Computed values

- orthorhombic SrHfO3 (010) with a bcc Ta (110) overlayer, fit 3: r2SCAN+rVV10 (remark: this method failed a lab check: work of separation) work of separation 1.93 J m-2
- F-43m GaSb(111)A on Fm-3m Li2O(111): r2SCAN+rVV10 work of separation 0.505 J m-2, closest atomic contact across the interface 2.07 angstrom, interfacial dipole 2.51 eV
- cubic LiZn (100) with a β′-TaRu (101) overlayer: r2SCAN+rVV10 work of separation 2.58 J m-2, closest atomic contact across the interface 2.50 angstrom, Φ(TaRu) − Φ(LiZn) 1.31 eV
- cubic RuS2 (100) with a cubic ScAs (100) overlayer: r2SCAN+rVV10 (remark: this method failed a lab check: work of separation) work of separation 1.78 J m-2
- orthorhombic BaCu2Se2 (001) with a bcc W (110) overlayer: r2SCAN+rVV10 (remark: this method failed a lab check: work of separation) work of separation 2.75 J m-2
- Cu2WS4 (2L): r2SCAN+rVV10 (remark: this method failed a lab check: work of separation) work of separation 0.286 J m-2
- tetragonal InGaP2 (100) [zincblende (110)] with a delafossite CuCrO2 (01-12) overlayer: r2SCAN+rVV10 work of separation 0.723 J m-2, closest atomic contact across the interface 2.27 angstrom, interfacial dipole -0.130 eV
- Rh (111) deposited on MoN (10−10): r2SCAN+rVV10 work of separation 3.41 J m-2, adhesion work (no more than twice the surface energy of the metal) 3.41 J m-2, equilibrium contact angle 73.8 deg, interface distance d_int 1.66 angstrom
- tetragonal Rb2HgO2 (001) with a hexagonal VP (10-10) overlayer: r2SCAN+rVV10 (remark: this method failed a lab check: work of separation) work of separation 0.283 J m-2
- cubic ZrOS (100) with an orthorhombic CsPbBr3 (010) overlayer: r2SCAN+rVV10 work of separation 1.39 J m-2, closest atomic contact across the interface 2.41 angstrom, interfacial dipole 1.54 eV
- zircon-type HfSiO4 (110) with a δ-NbN (100) overlayer: r2SCAN+rVV10 (remark: this method failed a lab check: work of separation) work of separation 1.27 J m-2
- tetragonal Ti4O5 (101) with a β-WP2 (010) overlayer: r2SCAN+rVV10 work of separation 3.24 J m-2, closest atomic contact across the interface 2.31 angstrom, Φ(WP2) − Φ(Ti4O5) 1.65 eV